Computed values

Compound & Space group & System & Functional & Remark & Result & measured \\
\hline
La$_2$Pd$_2$O$_5$ & P4$_2$/m, #84 & - & HISS & - & calculated smallest direct gap 4.013 eV & - \\
NiAu$_7$ & Fm-3m, #225 & - & r2SCAN+SOC & doubtful & density of states within about 0.4 eV of the Fermi level 0.477 states/eV per atom & - \\
CaCrMnP$_2$ & I-4m2, #119 & substitutional strontium impurity at the calcium site (Sr$_{\mathrm{Ca}}$), on 1 of 5 sublattice sites & PBEsol & - & density of states within about 0.4 eV of the Fermi level 0.679 states/eV per atom; spin polarisation near the Fermi level -8.81 %; net spin moment of the cell 15.11 μB; largest spin moment on one atom 1.655 μB & - \\
MgBeSn$_2$As$_4$ & I-4, #82 & - & PBEsol & - & lowest optical phonon at the zone centre (negative if imaginary) 64.66 cm⁻¹ & - \\
MgHf$_2$Zr & P4mm, #99 & (110) facet, 6.6-Å-thick slab & r2SCAN & - & surface energy 1.68 J/m² & - \\
Pt$_2$Cu$_5$Ge & Pbam, #55 & (100) facet, 5.2-Å-thick slab & r2SCAN & - & surface energy 1.60 J/m² & - \\
ScOF & Fddd & neutral O vacancy, 48-atom cell & LDA & - & calculated widest gap near the Fermi level 3.507 eV; calculated gap between filled and empty levels 1.102 eV & - \\
CoPt$_3$ & Pmmm, #47 & substitutional zinc impurity at the platinum site (Zn$_{\mathrm{Pt}}$) (next to 4 Co and 8 Pt), dopant: Zn, 8.33% & PBEsol+DMFT & - & largest lasting moment of a d shell in the paramagnet 1.487 μB; largest instantaneous moment of a d shell 1.864 μB & - \\
CaH$_2$ZnSiO$_5$ & Cc, #9 & neutral hydrogen vacancy (V$_{\mathrm{H}}$) (site 2 of 2), 40 atoms per supercell, pure elements as reference & r2SCAN+D3(BJ) & doubtful: it includes the strain energy of another functional's geometry & defect formation energy 3.23 eV & - \\
SrLa$_2$AlO & P2/m, #10 & substitutional nitrogen impurity at the oxygen site (N$_{\mathrm{O}}$), on 1 of 6 sublattice sites & SevenNet-l3i5 (machine-learned potential) & - & substitution energy 2.99 eV & - \\
Nb$_2$Cu$_3$Al & P6$_3$/mmc, #194 & (10-10) facet, 8.5-Å-thick slab & r2SCAN & - & surface energy 2.12 J/m² & - \\
Cs$_2$Ga$_2$As$_2$O & C2/m, #12 & (110) facet, 3.8-Å-thick slab & HSE06 & - & ionization potential 3.48 eV & - \\
Hf$_3$Ti$_2$C$_5$ & C2/m, #12 & substitutional tantalum impurity at the titanium site (Ta$_{\mathrm{Ti}}$), on 1 of 6 sublattice sites & r2SCAN & - & lattice constant a 5.556 Å; lattice constant b 16.02 Å; lattice constant c 3.208 Å; mean distance from the doped site to its 6 nearest neighbours 2.250 Å; change in volume per atom 0.375 % & - \\
RbAg$_3$CdC$_6$N$_6$ & P312, #149 & neutral interstitial lithium (Li$_{\mathrm{i}}$), 34 atoms per supercell, pure elements as reference & r2SCAN & - & defect formation energy -0.19 eV & - \\
MnO & P42/mmc & - & PBEsol+DMFT & - & largest lasting moment of a d shell in the paramagnet 4.736 μB; largest instantaneous moment of a d shell 4.764 μB & - \\
Pb$_5$SnS$_5$Se & P3m1, #156 & substitutional chlorine impurity at the selenium site (Cl$_{\mathrm{Se}}$), on 1 of 4 sublattice sites & HSE06 & doubtful: it includes the strain energy of another functional's geometry & substitution energy 0.04 eV & - \\
TiSn$_2$PtSe$_8$ & P1, #1 & neutral antisite titanium on the tin sublattice (Ti$_{\mathrm{Sn}}$) (site 1 of 2), 24-atom supercell & r2SCAN+rVV10 & - & density of states within about 0.4 eV of the Fermi level 0.226 states/eV per atom & - \\
Y4SnC2Bi & P-6m2 & (11-20) surface, 3.6 Å film & r2SCAN & - & surface energy 0.93 J/m² & - \\
WMn$_2$Ga & P4/mmm, #123 & (110) facet, 6.3-Å-thick slab & PBEsol+DMFT & - & largest lasting moment of a d shell in the paramagnet 1.594 μB; largest instantaneous moment of a d shell 2.503 μB; mass enhancement of the quasiparticles 2.689 & - \\
MoSi2-type Ti$_2$Pd & I4/mmm, #139 & substitutional lead impurity at the palladium site (Pb$_{\mathrm{Pd}}$), on 1 of 9 sublattice sites & PBEsol & - & density of states within about 0.4 eV of the Fermi level 0.862 states/eV per atom & - \\
Fe$_3$Co$_2$Ni$_3$ & P3m1, #156 & - & PBEsol & - & elastic constant C13 88.58 GPa; elastic constant C33 356.7 GPa; elastic constant C44 70.16 GPa; largest spin moment on one atom 2.363 μB; Poisson's ratio (Hill average) 0.318 & - \\
Ag$_2$PbGeS$_4$ & Ama2, #40 & substitutional bromine impurity at the sulfur site (Br$_{\mathrm{S}}$) (site 3 of 3), dopant: Br, 4.17% & PBEsol & - & calculated widest gap near the Fermi level 0.813 eV; calculated gap between filled and empty levels 0.000 eV & undoped Ag2PbGeS4 (orthorhombic, Ama2): band gap = 1.68 eV \\
Si4C & Imm2 & neutral Si vacancy (site 5 of 5), 30-atom cell & GFN1-xTB (tight binding) & - & density of states within about 0.4 eV of the Fermi level 0.153 states/eV per atom & - \\
MgHgZn$_2$Te$_3$Se & Cm, #8 & - & HSE06 & - & mean distance from Se to its 4 nearest neighbours 2.577 Å; mean distance from Te to its 4 nearest neighbours 2.733 Å & - \\